Calculated properties

Task: estimate the evGW0@PBEsol result for Bi2S3O12 [C2/c].
Answer: theoretical widest gap near the Fermi level 6.968 eV and theoretical gap between filled and empty levels 6.968 eV

Q: What does HSE12 give for the (111) facet of Nb2Ru6B (niobium ruthenium boride) [Fm-3m] (4.5 Å thick film)?
A: The work function is 4.8 eV.